CdBrCl [Cm]; PBEsol+D3(BJ) (remark: doubtful: it includes the strain energy of another functional's geometry); ΔH_mix relative to CdCl2 (R-3m) and CdBr2 (R-3m): 2.894 meV per atom
InGaAsSb [P3m1], (11-20) surface, 8.7 Å film; LAK (remark: doubtful: it includes the strain energy of another functional's geometry); surface energy γ: 0.48 J/m²
Na2CoRuO4 [C2/m], (010) facet, 7.6 Å thick layer; r2SCAN; work function φ: 3.32 eV
fcc Cu, (111) facet, 10.3 Å thick layer; LDA; work function φ: 5.21 eV; vs observed: work function = 4.94 eV (single crystal, (111) face, clean surface)